Computed values

Cs3KAg2SbBi in Pm was studied in DFT-PBE, where its enthalpy of formation equals -0.37 eV per atom.
A 2D form of HfSSe in P3m1, No. 156 (1L) was studied in PBE+D3(BJ), where its enthalpy of formation equals -1.42 eV per atom.
Within SevenNet-0 (machine-learned potential), Cu3Al in Pmmn, No. 59 is found to have an enthalpy of formation of -0.20 eV per atom. When Cu3Al (phase not stated) is measured, the formation enthalpy is -16.8 kcal/mol (298 K).
Within rVV10, ordered GeSe0.75S0.25 in R3m, No. 160 is found to have an enthalpy of formation of -0.31 eV per atom.
Within DFT (LDA), NbMo2S6 in Cm, No. 8 (remark: doubtful: it includes the strain energy of another functional's geometry) is found to have an enthalpy of formation of -1.14 eV per atom.
Within DFT-PBE, GeSi5P7N in Pm, No. 6 is found to have an enthalpy of formation of -0.20 eV per atom.
AuCu2Sn3 in C2/m, No. 12 was studied in DFT-PBEsol, where its enthalpy of formation equals -0.12 eV per atom.
Within DFT (LDA), PdCo2S4 in Fd-3m, No. 227 is found to have an enthalpy of formation of -0.66 eV per atom.
Sc3GaO6 in R3 was studied in PW91 (remark: doubtful: it includes the strain energy of another functional's geometry), where its enthalpy of formation equals -3.13 eV per atom.
In4Ga3P6As in Cm, No. 8 was studied in DFT-PBEsol, where its enthalpy of formation equals -0.26 eV per atom.
Ti3MoN2 in Imm2, No. 44 was studied in MACE-MPA-0 (machine-learned potential), where its enthalpy of formation equals -1.12 eV per atom.
Pt2STe2Se in P3m1 was studied in PBE+D3(BJ), where its enthalpy of formation equals -0.39 eV per atom.